Computed values

At the LAK ΔSCF on r2SCAN geometries level, a Hf atom (bonded to 5 O at 2.05 to 2.22 Å; 2.1 Å from the defect's centre; 2.8 Å into the monoclinic HfO2(001) from the electrode's outer plane) at an O vacancy (4.5 Å into the monoclinic HfO2(001) from the electrode's outer plane) in a stack of HfO₂ (monoclinic, (001) orientation) between TiN(111) electrode layers (remark: atoms' shifts narrowly missed their lab check; one small model of the interface; without the defect, a final state screened by an electron from the metal, up to 1 eV under the poorly screened one; a final state screened by an electron from the metal, up to 1 eV under the poorly screened one; the frozen core made Hf's shifts 21% too large in test molecules) shows a Hf 4f chemical shift relative to the same atom in the absence of the defect of -0.40 eV.
According to PBEsol ΔSCF on HSE06 geometries, an added O atom (bonded to 4 Ga at 1.98 to 2.22 Å; 1.4 Å into the GaN from the interface at the Ga face (0001) of GaN) at an N vacancy with added O (charge 0; spin moment 1 μB; 1.4 Å into the GaN from the interface at the Ga face (0001) of GaN) in a stack of GaN capped with SiO₂ on its polar surfaces (remark: atoms' shifts narrowly missed their lab check; one small model of the interface; the mean of any spin-split line; includes this model's interface dipole) has a ΔBE(O 1s) vs. the interior mean of defect-free amorphous SiO₂ of -0.23 eV.